formula; symmetry; system; method; remark; net magnetic moment μ [μB/atom]
MnFe2Al3; P2/m, No. 10; -; DFT (PBEsol); -; 0.52
LaNi9In2; P4/mbm, No. 127; -; optPBE-vdW; -; 0.09
RuIr2Co; -; (100) slab, t_film ≈ 8 Å, surface ∥ parent {110}_tet, Pt replacing the outermost Ru; DFT (PBEsol); doubtful; 0.04
PuSi (plutonium monosilicide); Pnma, No. 62; (0 0 1) facet, 5.6-Å-thick slab; DFT (PBEsol); -; 2.99